Calculated properties

When a free-standing Hf0.5Zr0.5O2 slab (parent phase: tetragonal P42/nmc, orientation: (001), cation layers: 6) (Miller indices referred to a 3.6 × 3.6 × 5.2 Å cell, alternating Hf and Zr planes, 4 H2O adsorbed per 26 Å² cell on each surface) is calculated with HSE06 on r2SCAN+rVV10 geometries (remark: not checked against measurements; it may have no barrier to the lower form; only metastable), the energy relative to the bulk monoclinic (P21/c) phase and free H2O at 0 K is -2.1 meV per cation.
When an antipolar o-ZrO2 (210) film (Pbca, freestanding, 8 cation layers thick) (indices for (a, b, c) = (10.1, 5.3, 5.1) Å, 6 H2O(ads) per 74 Å² on each side) is calculated with LDA on r2SCAN+rVV10 geometries (remark: not checked against measurements), the energy relative to the bulk monoclinic (P21/c) phase and free H2O at 0 K is -171.8 meV per cation and the energy of the crystal that it was cut from relative to the bulk monoclinic (P21/c) phase is 26.4 meV per cation.
When a free-standing HfO2 slab (parent phase: tetragonal P42/nmc, orientation: (112), cation layers: 8) (indices for (a, b, c) = (3.6, 3.6, 5.2) Å, 2 H2O(ads) per 36 Å² on each side) is calculated with r2SCAN on r2SCAN+rVV10 geometries (remark: not checked against measurements; it may have no barrier to the lower form; only metastable), the energy relative to the bulk monoclinic (P21/c) phase and free H2O at 0 K is 163.7 meV per cation.